Simulation summary

Q: What does GGA-PBEsol give for Ru self-diffusion along the coincidence interface of Ru(0001) with N-terminated TiN(111) (matched at 16:13 surface cells, rotated by 13.9°, TiN strained by 0.3% and 0.3%) (remark: the same calculation in r2SCAN missed its lab check; an idealized interface)?
A: The formation energy of the Ru vacancy is 1.05 eV and the formation energy of the Ru self-interstitial is 4.70 eV.